Simulation summary

Task: estimate the r2SCAN meta-GGA result for chlorine nitrate (NO3Cl) [P21].
Answer: Cl EFG V_zz 60.58 10²¹ V/m², ν_NQR(³⁵Cl) 59.88 MHz and ³⁵Cl NQCC 119.68 MHz

Task: estimate the r2SCAN+rVV10 result for Cs2Na2BaSb2 [R-3m].
Answer: average volume per atom 39.3 Å³/atom

Task: estimate the PET-MAD, harmonic, on a structure that the potential relaxed and DFT didn't result for Sn2Ru4Ba [I4/mcm] (element: Sn).
Answer: rms displacement of Sn along one axis at 298 K from a machine-learned potential 0.090 Å

Q: What does r2SCAN meta-GGA give for Cu4Be3Al [Im-3m]?
A: The spectral width of the transparent region above the lowest plasmon frequency is 0.07 eV, the photon-energy span of the hyperbolic band is 0.00 eV, the CIELAB chroma C*_ab is 73, the CIE 1976 lightness (L*) is 93, the CIELAB a* is -10 and the b* is 72.

Q: What does r2SCAN meta-GGA give for InNa5O4 [Pmmn]?
A: The formation energy from the elements is -1.56 eV atom⁻¹.

Task: estimate the strained cells' levels (r2SCAN, without spin-orbit coupling) result for thorium(IV) phosphide (Th3P4) [I-43d].
Answer: deformation potential Ξ of the conduction band 4.7 eV

Q: What does r2SCAN meta-GGA give for Tc2Al2Ge [P3m1]?
A: The largest local moment is 0.55 Bohr magnetons, the magnetisation μ_0M is 0.18 T, the magnitude of the spin polarisation P at the Fermi energy is 14 % and the energy of the lowest non-ferromagnetic order relative to the ferromagnetic state is 13.2 meV per magnetic atom.

Experiment gives ZnTiO3 (R-3) a formation enthalpy of -309.1 kcal/mol (298 K).
Q: What does r2SCANh give for ilmenite-type ZnTiO3 [R-3]?
A: The formation energy from the elements is -2.69 eV atom⁻¹.